Calculated properties

compound; space group; functional; remark; energy of mixing from ScCuPb and ScMnPb in the P-62m structure [meV/atom]
Sc3Mn2CuPb3; No. 38; r²SCAN; doubtful: it includes the strain energy of another functional's geometry; -42.33